{"formula": "Sc3Y3C2", "sg": "No. 5", "xc": "DFT (LDA)", "remark": "doubtful: it includes the strain energy of another functional's geometry", "heat of formation [eV atom⁻¹]": -0.21}